Compound & Space group & Case & Functional & Calculated direct gap E$_g$,dir [eV] \\
\hline
ordered Mg$_{0.5}$Zn$_{0.5}$Se & R3m & at a pressure of 3 GPa & HSE06 hybrid DFT & 2.957 \\